Computed values

Q: What does DD-r2SCAN give for a Ca dopant on a Ga site next to a Ge dopant on a Ga site (CaGa–GeGa) in alpha-GaN (most stable configuration of each charge state) (remark: its two charges lie on unlike sites or axes; not checked against measurements)?
A: The transition level above valence band (+1/0) is 0.47 eV, the pressure coefficient of the transition level's height above the valence band (+1/0) is -3 meV/GPa and the pressure coefficient of the transition level's depth below the conduction band (+1/0) is 40 meV/GPa.

Task: estimate the DFT-r2SCAN result for a C dopant on an O site next to a Sn dopant on a Hf site (CO–SnHf) in baddeleyite-type HfO2 (O site in a shell of 3 Hf, mean radius 2.08 Å, charge states +3 and +2 with net moments of 1 μB and 0 μB respectively) (remark: it has rearranged away from the named sites; one charge is never the lowest (negative U); this method missed its lab check).
Answer: transition level above valence band (+3/+2) 1.47 eV and transition level below conduction band (+3/+2) 3.11 eV

Q: What does DD-RSH-CAM give for a Nb dopant on a Ge site (NbGe) in rutile GeO2 (P42/mnm) (remark: less sure for a partly filled d or f shell; the host's gap may be too wide; this method missed its lab check)?
A: The transition level above valence band (+1/0) is 3.71 eV and the transition level below conduction band (+1/0) is 1.48 eV.

Q: What does r2SCAN+rVV10 on r2SCAN geometries give for an extra molybdenum atom in sp² amorphous BN (mean over the most stable site of each cell) (remark: not checked against measurements; the glass is a bond-switching model)?
A: The transition level above valence band (+2/+1) is 0.72 eV and the transition level above valence band (+1/0) is 1.42 eV.

Task: estimate the DFT-HSE06 result for a Si monovacancy next to interstitial F (V_Si–F_i) in 4H-SiC (Si(h) site, total magnetization 1 μ_B (q = 0) and 2 μ_B (q = -1)) (remark: the spin is unsure; may be a broken-symmetry spin state).
Answer: transition level above valence band (0/-1) 1.87 eV and transition level below conduction band (0/-1) 1.27 eV

Q: What does DD-r2SCAN give for Os on Ti's site in tetragonal SrTiO3 (I4/mcm) (net spin 1 μB at charge -1 and 0 μB at charge -2) (remark: depends on the cell's size; may include a distortion of the host itself)?
A: The transition level above valence band (-1/-2) is 3.29 eV and the transition level below conduction band (-1/-2) is 0.46 eV.

Q: What does DFT-HSE06 give for Pt on Bi's site in rhombohedral Bi2Te3 (R-3m) (remark: spin-orbit coupling matters here, and is left out; less sure for a partly filled d or f shell; this method missed its lab check)?
A: The transition level above valence band (+1/-1) is 0.64 eV and the transition level below conduction band (+1/-1) is 0.23 eV.

Task: estimate the HSE06 + a hydrogenic model with r2SCAN's band mass result for interstitial B (B_i) in Bi3SbTe6 (R-3m) (chemically ordered alloy) (remark: a lower state may be missing; spin-orbit coupling matters here, and is left out; this method missed its lab check).
Answer: transition level above valence band (+1/0) 0.72 eV and transition level below conduction band (+1/0) 0.00 eV

Task: estimate the DD-r2SCAN result for a Mg dopant on an Al site next to an Al monovacancy (MgAl–VAl) in alpha-Al2O3 (R-3c) (most stable configuration of each charge state) (remark: the pair may not be bound; not checked against measurements).
Answer: transition level above valence band (-2/-3) 2.95 eV, pressure coefficient of the transition level's height above the valence band (-2/-3) 8 meV/GPa and pressure coefficient of the transition level's depth below the conduction band (-2/-3) 43 meV/GPa

Q: What does r2SCAN with HSE06 band edges give for interstitial Pt (Pt_i) in rhombohedral BaTiO3 (R3m) (remark: not converged with the cell's size; a lower state may be missing; spin-orbit coupling matters here, and is left out; less sure for a partly filled d or f shell; an unsure finite-size correction; the carriers may be the host's own; a charge may not be stable; the host's gap is unsure)?
A: The transition level above valence band (+5/+4) is 0.33 eV and the transition level below conduction band (+5/+4) is 3.63 eV.

Q: What does G0W0 from r2SCAN + r2SCAN relaxation energies give for interstitial Fe in wurtzite BeO (P63mc) (remark: a lower state may be missing; not converged with the cell's size; less sure for a partly filled d or f shell; a charge may not be stable; an unsure finite-size correction; the host's gap may be too narrow; not checked against measurements)?
A: The transition level above valence band (-2/-4) is 10.40 eV.

Task: estimate the dielectric-dependent range-separated hybrid r2SCAN result for F on Se's site in free-standing monolayer WSe2 (2H) under 4% biaxial tension (remark: such values missed their lab check).
Answer: transition level above valence band (+1/0) 0.86 eV, transition level below conduction band (+1/0) 1.09 eV and transition level relative to the vacuum level (+1/0) -4.99 eV

Task: estimate the r2SCAN+rVV10 with HSE06 band edges result for a Sr dopant on a Ga site (SrGa) in zinc-blende GaSb (F-43m) (remark: an unsure finite-size correction; spin-orbit coupling matters here, and is left out; a charge may not be stable; this method missed its lab check).
Answer: transition level above valence band (0/-1) 0.21 eV and transition level below conduction band (0/-1) 0.66 eV

Q: What does DD-r2SCAN give for a Cu dopant on a Zn site next to a S dopant on an O site (CuZn–SO) in wurtzite ZnO (most stable configuration of each charge state) (remark: its two charges lie on unlike sites or axes; not checked against measurements)?
A: The transition level above valence band (+2/+1) is 0.52 eV, the pressure coefficient of the transition level's height above the valence band (+2/+1) is -57 meV/GPa and the pressure coefficient of the transition level's depth below the conduction band (+2/+1) is 73 meV/GPa.